Computed values

## La2AgSn [P4/mmm, no. 123]
r2SCAN meta-GGA results
electrons per atom (filled shells, La 5d): 2.2
band centre from the Fermi level (filled shells, La 5d): -1.76 eV
electrons per atom (filled shells, La 4f): 0.1
band centre from the Fermi level (filled shells, La 4f): -1.17 eV
electrons per atom (filled shells, Ag 4d): 9.8
band centre from the Fermi level (filled shells, Ag 4d): -4.79 eV

## TaVMoFe [F-43m, no. 216]
r2SCAN meta-GGA results
electrons per atom (filled shells, Fe 3d): 6.7
band centre from the Fermi level (filled shells, Fe 3d): -2.56 eV